First-principles data

[PBEsol] OH-terminated α-Al2O3(0001) with 15.3 bridging OH nm⁻², band of the bend of OH bonded to two Al (mixed with the symmetric N-C stretch of CH3 bonded to N; rock of CH3 bonded to N; the higher in wavenumber of 2 such; one mode per cell) at the reacting site before the step O-H* + O-SiMe2(NMe2)* → (O)2SiMe2* + HNMe2 (earlier: SiMe2(NMe2)2 binds at O-H and loses NMe2 as HNMe2), 1.4 nm² supercell (remark: not checked against measurements): infrared intensity I_⊥ (per cell, field perpendicular to the surface plane) = 0.1 km/mol
[PBEsol] otherwise H-terminated Ge(110), band of the antisymmetric deformation of CH3 bonded to Si (2 modes per cell) at the reacting site after the step SiH3CH3(g) → SiH2CH3* + H* (at two bonded surface atoms (bare Ge and bare Ge)), 1.4 nm² supercell (remark: not checked against measurements; the product may have lower forms): infrared intensity I_⊥ (per cell, field perpendicular to the surface plane) = 1.4 km/mol